Simulation summary

With r²SCAN ΔSCF, we obtain for a defect pair of scandium replacing aluminum and beryllium replacing aluminum in wurtzite aluminum nitride (charge -1, atom: Sc with 5 N at 2.01 to 2.82 Å, part of the defect) (remark: such values missed their lab check, which had only other elements) a Sc 2p core-level binding energy shift relative to substitutional Sc on the Al site in charge state 0 of -0.59 eV, an initial-state contribution to the Sc 2p core-level shift relative to substitutional Sc on the Al site in charge state 0 of -0.57 eV and a final-state relaxation contribution to the Sc 2p BE shift (reference: Sc on the Al sublattice at charge 0) of -0.02 eV.